DFT results

We ran PW6B95-D3(BJ)//ωB97X-D3(BJ) on the formation of PtH(CH<sub>2</sub>CHCH<sub>2</sub>)<sub>2</sub>(GeH<sub>3</sub>) from Pt(CH<sub>2</sub>CHCH<sub>2</sub>)<sub>2</sub> and GeH<sub>4</sub> by gas-phase oxidative addition (remark: the same calculation in ωB97M-V missed its lab check on transition metals' reaction enthalpies) and found that its 298 K reaction enthalpy is -3.3 kJ mol⁻¹.
We ran RPBE ΔSCF on r2SCAN+rVV10 geometries on a C atom (in C8H13Pt; bonded to H, 2 C and Pt; one of 2 alike) of the adsorbed product of the step Pt(MeCp)Me3 → Pt(MeCp)Me2* + Me* on clean (111) surface of iridium (coverage 0.98 per nm²) (remark: not checked against measurements; the product may have lower forms) and found that its core-level C 1s binding-energy shift (relative to C bonded to H, 2 C and Pt in gaseous Pt(MeCp)Me3, C-C 1.43 Å, C-Pt 2.33 Å, after adding the adsorbate-free surface's work function) is -0.51 eV.